According to r²SCAN, MgPd2Sn2 (space group P-3m1) has an electrical resistivity at 300 K of 10 micro-ohm cm.

According to PBEsol, CaZn5 (space group P6/mmm) has an electrical resistivity at 300 K of 12 micro-ohm cm.

At the PBEsol level, Nb3Bi2 (space group I4/mmm) shows an electrical resistivity at 300 K of 35 micro-ohm cm.

According to r²SCAN, LiIrBeAl (space group F-43m) has an electrical resistivity at 300 K of 9 micro-ohm cm.